First-principles data

DFT (LDA) run on NiCuAg5Zn [Pmmm] (remark: doubtful: it includes the strain energy of another functional's geometry) finished: energy of mixing from NiCu6Zn and NiAg6Zn in the P4/mmm structure = 36.44 meV/atom